According to HSE06 hybrid DFT, Ga2SiSe (No. 122) has an electronic dielectric constant of 10.3, a refraction index of 3.21, a Δn of 0.056, a sub-bandgap reflectance of 0.276 and an electronic polarizability α_e of 16.7 Å³ per formula unit. According to HSE06 hybrid DFT, Tl2PdCl4 (No. 123) has an electronic dielectric constant of 3.66, a refraction index of 1.91, a Δn of 0.080, a sub-bandgap reflectance of 0.098 and an electronic polarizability α_e of 23.3 Å³ per formula unit.